Calculated properties

* Ag4Zn7Al4GeTe16 (P-4), carriers: holes: HSE06 with spin-orbit coupling where it matters, averaged at 300 K, over all directions average hole effective mass (HSE06) 0.81 m0
* ZnGa2P4H4 (I-4), carriers: holes: HSE06 with spin-orbit coupling where it matters, averaged at 300 K, over all directions average hole effective mass (HSE06) 0.66 m0
* Be2Ga5P5Se2 (Imm2), carriers: holes: HSE06 with spin-orbit coupling where it matters, averaged at 300 K, over all directions average hole effective mass (HSE06) 0.35 m0
* AgGaSi3H2Cl3 (P-1): HSE06 with spin-orbit coupling where it matters, averaged at 300 K, over all directions average hole effective mass (HSE06) 0.53 m0
* MgZnBe2Te4 (P2/m): HSE06 with spin-orbit coupling where it matters, averaged at 300 K, over all directions average hole effective mass (HSE06) 0.65 m0
* GaAlAs2 (Pna21), carriers: holes: HSE06 with spin-orbit coupling where it matters, averaged at 300 K, over all directions average hole effective mass (HSE06) 0.50 m0
* RaIn2Te4 (Cccm), carriers: holes: HSE06 with spin-orbit coupling where it matters, averaged at 300 K, over all directions average hole effective mass (HSE06) 0.52 m0